Simulation summary

We ran r2SCAN+rVV10 on an Y adatom on Ru(0001) (remark: this method missed its lab check on metal adatoms) and found that its adsorption energy from the free atom (negative if bound) is -6.172 eV.
When a Ga atom (neighbours O at 1.84, 1.84 and 1.86 Å; H at 1.61 Å; nearest metal Zn at 2.85 Å; 1.52 Å from the defect) at an O vacancy holding one H (charge +1; as H on metal; the missing O was bonded to 2 Ga and 1 Zn; nearest metals Ga at 1.5 Å, Ga at 2.1 Å, Zn at 2.3 Å, Ga at 3.3 Å and Ga at 3.4 Å) in amorphous Ga-Zn oxide (Ga:Zn = 1:1) is calculated with DFT (r2SCAN) (remark: not checked against measurements; a learned potential made the glass; without the cell's charged background, about 0.2 eV higher per unit of positive charge; with the core hole its sign may differ), the initial-state Ga 1s binding-energy shift (relative to its element's mean in the defect-free film) is 0.27 eV and the initial-state Ga 1s binding-energy shift (relative to the same atom without the defect) is 0.62 eV.
When the recoil ejection of F from the surface of Cl-terminated Si(111) (initially one Cl per surface Si) with 7.8 Cl atoms per nm² replaced by F (momentum imparted along the outward normal to the topmost atom, F, held to the surface by 1 F-Si bond, 1.15 nm² surface cell at 0 K) is calculated with HSE06 on r2SCAN geometries (remark: the same calculation in r2SCAN missed its lab check on differences between elements' cohesive energies), the frozen-atom removal energy (to take neutral F far away with every atom frozen) is 5.60 eV.
We ran r2SCAN ΔSCF on HSE06 geometries on an O atom (bonded to 1 Si at 1.64 Å and 1 Al at 1.91 Å with an angle of 123°; bonded to the added Si; 0.4 Å into the amorphous Al2O3 from the interface) at a Ga dangling bond (backed by two As and one O) with Si in place of the Ga (charge +1; spin moment 1 μB; 0.5 Å into the In0.5Ga0.5As from the interface) in a stack of cation-terminated In0.5Ga0.5As(001)/Al2O3 heterostructure (remark: atoms' shifts narrowly missed their lab check; one small model of the interface; the alloy is an ordered stand-in; the mean of any spin-split line; the defect has rebonded away from its first site) and found that its core-level O 1s binding-energy shift (relative to the same atom without the defect) is 0.98 eV.
When substitutional yttrium on the tellurium site in α-TeO2 is calculated with hybrid DFT (HSE06) (remark: the host's gap may be too narrow; not checked against measurements), the transition level above valence band (+2/+1) is 0.92 eV, the transition level below conduction band (+2/+1) is 3.28 eV, the transition level above valence band (+1/-1) is 0.94 eV and the transition level below conduction band (+1/-1) is 3.26 eV.
We ran r2SCAN+rVV10 on the reaction Si-H + H2S → Si-SH + H2 of one molecule with one Si-H bond in a-SiC:H with 42 at.% H (modeled as Si40C44H60) (at one 1.49 Å bond picked as typical, with the attacked Si bonded to 2 H and 2 C, and the leaving H to 1 Si, at the transition state) (remark: the glass is a bond-switching model) and found that its Bader charge of the attacked Si is 2.66 e, its Bader charge of the leaving H is -0.46 e, its Bader charge of the molecule's S is -0.47 e and its Bader charge of the transferred H is 0.17 e.
When the ligand transfer O* + MoF6 → O-MoF5* + F*, which hands F to a top Al atom (originally bonded to 3 O) on clean amorphous Al2O3 surface (surface unit cell of 1.11 nm²) is calculated with r2SCAN+rVV10 (remark: one patch of a glass that a learned potential made), the F-Al distance at the transition state (a bond that the reaction forms) is 1.69 Å, the Mo-O distance at the transition state (a bond that the reaction forms) is 1.84 Å, the Mo-F distance at the transition state (a bond that the reaction breaks) is 2.60 Å and the lower bound on the transition state's imaginary frequency is 94 cm-1.
We ran optB86b-vdW on a bilayer of GaSe-type Ga2SSe (S-Ga-Ga-Se from the bottom) on GaSe in AbbA CaaC stacking (site order bottom to top, uppercase = anion, coherently strained layers) (remark: not checked against measurements; sensitive to the choice of valence shells) and found that its energy relative to AbbA BccB stacking is 2.66 meV per unit cell and its interlayer spacing between the facing atomic planes is 3.175 Å.
When a silicon–nitrogen defect pair (Si_Zn–N_O) in ZnO (charge +1, Cs symmetry, local vibrational mode: the highest of 10, shared by the defect's N and Si) is calculated with PBEsol at r2SCAN's lattice (remark: its lab check passed, but had no case like this), the harmonic wavenumber is 899 cm-1.
We ran r2SCAN on HSE06 geometries on substitutional tungsten on the tin site in rutile SnO2 (space group P4_2/mnm, no. 136) (charge +1, spin 1/2, about D2h symmetry) (remark: sensitive to the k-mesh) and found that its net spin on all the O atoms is 0.19 electrons, its net spin on all the Sn atoms is 0.08 electrons and its net spin on all the W atoms is 0.73 electrons.
We ran DFT (r2SCAN) on a Ga atom (bonded to 4 O at 1.81 to 1.85 Å) in amorphous GaZnO_x (Ga/Zn = 2/1) (defect-free, melt-quenched sample 3) (remark: such values missed their lab check; a learned potential made the glass; the sign means little, as η is near 1) and found that its quadrupole coupling C_Q of ⁷¹Ga is 5.6 MHz and its field-gradient asymmetry η is 0.93.
When the reaction in water in which the ClO⁻ anion oxidizes the Ge–H bond of the Ge cluster model Ge(GeH3)3-H (concerted oxidation with 3 additional explicit waters, etchant concentration 1 mol L⁻¹) is calculated with ωB97M-V/SMD//B3LYP-D4 (remark: this method missed its lab check; B3LYP-D4 and ωB97M-V disagree, so the saddle may be misplaced; only the oxidant's O transfer was searched, and its Cl transfer may be much faster; ωB97M-V's barriers for Ge and SiGe are far above those from measured etch rates), the Gibbs energy barrier at 25 °C (largest rise from the reactants or any minimum reached first) is 108.9 kJ/mol, the log10 of the Eyring rate per bond in s⁻¹ (25 °C, 1 mol/L of etchant) is -6.3 and the log10 of the second-order Eyring rate constant per bond in L mol⁻¹ s⁻¹ (25 °C, dilute limit) is -6.3.
We ran harmonic transition-state theory on RPBE//rev-vdW-DF2 on the reaction SiH2Cl2* → SiHCl2* + H* on Si-terminated C54-TiSi2(111) precovered with 4.4 CH3CH(CH3)O per nm² (1.36 nm² cell) (remark: the surface itself rearranges; the layer rearranges into a higher form than its reference, and a lower one may exist; an adsorbed state may be short-lived; the layer has a lower arrangement that the search missed; counts from the reactant's rearranged layer; the top may be too high, as its layer is in a higher form than the reactant's; the search may have missed a lower arrangement of the layer; getting through the layer probably has a higher barrier) and found that its log10 of the backward rate constant in s⁻¹ (300 °C, per site at unit coverages) is 7.9.
We ran DFT (r2SCAN) on S on Cu sites at the coincidence-matched interface of TiN(001) with Al-terminated θ-CuAl2(001) (one solute atom per 0.72 nm², with TiN strained 0.3% and 0.3% to fit a 1:4 surface-cell match at 0° rotation) (remark: not checked against measurements; an idealized interface, with no sites tried inside the TiN) and found that its free-surface segregation energy from its most stable form, off the lattice sites beside an empty Cu site, in bulk CuAl2 (negative if bound) (solute on the CuAl2 fracture surface) is -2.41 eV.
When the reaction O-Ti(OEt)3* + H2O → O-Ti(OH)(OEt)2* + EtOH (co-reactant's ligand exchange; following O-H* + Ti(OEt)4 → O-Ti(OEt)3* + EtOH; the grafted Ti is bonded to one O and one OH of the surface) on hydroxylated anatase TiO2(001), with 4.7 terminal OH per nm² (1.28 nm² cell) is calculated with transition-state theory on RPBE//r2SCAN+rVV10 (remark: r2SCAN+rVV10 missed its lab check on barriers), the log10 of the rate of crossing the barrier in s⁻¹ (from the gas at 1 Torr, per free site, 100 °C) is -7.2, the log10 of the rate of crossing the barrier in s⁻¹ (from the gas at 1 Torr, per free site, 200 °C) is -5.4, the log10 of the rate of crossing the barrier in s⁻¹ (from the gas at 1 Torr, per free site, 300 °C) is -4.1 and the log10 of the rate of crossing the barrier in s⁻¹ (from the gas at 1 Torr, per free site, 400 °C) is -3.3.
We ran HSE06//r2SCAN+rVV10 on initially bare Si0.5Ge0.5(100), with buckled dimers (p(2×2)), after adsorbing 1.6 O per nm² (1.23 nm² cell) (remark: a rebuilt layer, which a real surface needn't reach; one random arrangement of the alloy; r2SCAN+rVV10 missed its lab check on level shifts) and found that its shift of the vacuum level from the unmodified surface (against the potential deep in the slab) is 0.19 eV.
We ran G0W0 from r2SCAN + r2SCAN relaxation energies on Ta on Si's site in β-Si3N4 (space group P63/m) (remark: spin-orbit coupling matters here, and is left out; less sure for a partly filled d or f shell; a charge may not be stable; an unsure finite-size correction; the carriers may be the host's own; the host's gap may be too narrow; not converged with the cell's size; not checked against measurements) and found that its transition level above valence band (-3/-4) is 6.13 eV.
We ran DFT (r2SCAN) on the recoil ejection of Mo from the surface of initially bare Mo(100), then modified (added N: 2.5 per nm²) (kick along the outward normal to the Mo atom, which has 9 Mo-Mo and 2 Mo-N bonds to the surface and lies 0.47 Å below the highest atom, 0.79 nm² cell at 0 K) (remark: this method missed its lab check on differences between elements' cohesive energies; r2SCAN probably overstates the slab's magnetism) and found that its frozen-atom removal energy (to take neutral Mo far away with every atom frozen) is 6.83 eV.
When the reaction AlH3(N(CH3)3)* → AlH2(N(CH3)3)* + H* on Al-terminated Al3Ta(110) precovered with 7.2 Br per nm² (1.4 nm² cell) is calculated with harmonic transition-state theory on optB88-vdW//rev-vdW-DF2 (remark: the same calculation in rev-vdW-DF2 missed its lab check on clean surfaces' barriers; the surface itself rearranges; the layer has a lower arrangement that the search missed; may include a further rebuilding of the surface; may be too fast, as any rise to the separated fragments isn't counted), the log10 of the forward rate constant in s⁻¹ (200 °C) is 0.8, the log10 of the forward rate constant in s⁻¹ (300 °C) is 2.6 and the log10 of the forward rate constant in s⁻¹ (400 °C) is 3.8.
When a tantalum–strontium defect pair (Ta_Hf–Sr_Hf) in ordered Hf0.5Zr0.5O2 (space group Pc, no. 7) (ordered alloy, lowest-energy configuration for each charge state) is calculated with DD-r2SCAN (remark: the supercell may bias an open shell's anisotropy; not checked against measurements), the slope of the formation energy with tensile biaxial strain in the (001) plane (charge -2, Fermi level at the valence band top) is -231 meV/% and the slope of the formation energy with tensile strain under uniaxial stress along [100] (charge -2, Fermi level at the valence band top) is -17 meV/%.
When an adatom of Mg on free-standing monolayer 2H-MoTe2 is calculated with r2SCAN+rVV10 (remark: not checked against measurements), the formation energy when neutral (from hcp Mg) is 1.47 eV.
When a single Pt adatom at a close-packed step of Ni(100) is calculated with transition-state theory on RPBE (remark: the same calculation in r2SCAN+rVV10 missed its lab check on barriers; the search for paths was incomplete; a saddle lies slightly off the traced path; the prefactor is assumed, and may be tenfold off), the rate per path of descending the step by exchange (25 °C) is 0.0080 s⁻¹, the rate per path of descending the step by exchange (100 °C) is 6.4 s⁻¹, the rate per path of descending the step by exchange (250 °C) is 13000 s⁻¹ and the rate per path of descending the step by exchange (400 °C) is 900000 s⁻¹.
When the reaction Al-O + NH3 → Al-NH2 + H-O of one molecule with one Al-O bond in Al3O3N with an amorphous structure (at one 1.98 Å bond picked for a low transition state, with the attacked Al bonded to 4 O and 1 N, and the leaving O to 3 Al at angles of 89° and 138° to the bond, at the transition state) is calculated with r2SCAN+rVV10 (remark: a learned potential made the glass; other bonds change too; the attacked bond doesn't fully break; a higher saddle may lie on the way), the Bader charge of the attacked Al is 2.48 e, the Bader charge of the leaving O is -1.56 e, the Bader charge of the molecule's N is -1.69 e and the Bader charge of the transferred H is 0.59 e.
We ran rev-vdW-DF2 with HSE06 band edges on C on Sb's site in Al8SbAs7 (space group F-43m) (an ordered alloy, with the pure elements as reservoirs) (remark: not checked against measurements) and found that its formation energy with Fermi level in mid gap is 0.28 eV and its most stable charge with Fermi level in mid gap is -1 e.